Calculated properties

1. amorphous In-Zn oxide (In:Zn = 1:3), Zn atom (with a share of the trapped electrons; neighbours O at 2.01, 2.05, 2.06 and 2.29 Å; nearest metal Zn at 2.63 Å; 1.67 Å from the defect) at an O vacancy with one H 2.5 Å away (charge -1; as H on metal; the missing O was bonded to 1 In and 3 Zn; the metals nearest to the vacant site are Zn at 1.5 Å, Zn at 1.7 Å, In at 2.1 Å, Zn at 2.1 Å and Zn at 3.1 Å): LAK ΔSCF on r2SCAN geometries (remark: not checked against measurements; a learned potential made the glass; it may ionize in a larger cell; metals trap two of the electrons, and in HSE06 such forms are almost never as stable as charge +1; without the cell's charged background, about 0.2 eV higher per unit of positive charge) core-electron binding energy shift ΔCEBE of Zn 2p from the Zn mean in the defect-free film 0.00 eV
2. amorphous ternary oxide containing gallium and zinc in a mole ratio of 1 to 2, Zn atom (with a share of the trapped electrons; neighbours O at 1.86 and 1.99 Å; nearest metal Ga at 2.37 Å; 1.39 Å from the defect) at an O vacancy (charge 0; the missing O was bonded to 1 Ga and 3 Zn; nearest metals Zn at 1.4 Å, Ga at 1.7 Å, Zn at 2.5 Å, Zn at 2.7 Å and Zn at 2.8 Å): HSE06 ΔSCF on r2SCAN geometries (remark: not checked against measurements; a learned potential made the glass) core-electron binding energy shift ΔCEBE of Zn 2p from the Zn mean in the defect-free film 0.10 eV
3. amorphous ternary oxide containing indium and zinc in a mole ratio of 1 to 5, Zn atom (with a share of the trapped electrons; neighbours O at 1.96 and 2.02 Å; H at 1.76 Å; nearest metal Zn at 2.51 Å; 1.71 Å from the defect) at an O vacancy with one H 2.7 Å away (charge -1; as H on metal; the missing O was bonded to 4 Zn; the metals nearest to the vacant site are Zn at 1.6 Å, Zn at 1.7 Å, Zn at 1.7 Å, Zn at 2.8 Å and Zn at 3.1 Å): r2SCAN ΔSCF (remark: not checked against measurements; a learned potential made the glass; metals trap two of the electrons, and in HSE06 such forms are almost never as stable as charge +1; without the cell's charged background, about 0.2 eV higher per unit of positive charge) core-electron binding energy shift ΔCEBE of Zn 2p from the Zn mean in the defect-free film 0.43 eV
4. amorphous ternary oxide containing gallium and zinc in a mole ratio of 1 to 5, Zn atom (with a share of the trapped electrons; neighbours O at 1.95, 2.01 and 2.09 Å; nearest metal Ga at 2.54 Å; 1.67 Å from the defect) at an O vacancy with one H 2.1 Å away (charge -1; as H on metal; the missing O was bonded to 1 Ga and 2 Zn; the metals nearest to the vacant site are Ga at 1.4 Å, Zn at 1.7 Å, Zn at 1.7 Å, Zn at 2.9 Å and Ga at 3.2 Å): r2SCAN ΔSCF (remark: not checked against measurements; a learned potential made the glass; metals trap two of the electrons, and in HSE06 such forms are almost never as stable as charge +1; without the cell's charged background, about 0.2 eV higher per unit of positive charge) core-electron binding energy shift ΔCEBE of Zn 2p from the Zn mean in the defect-free film -0.05 eV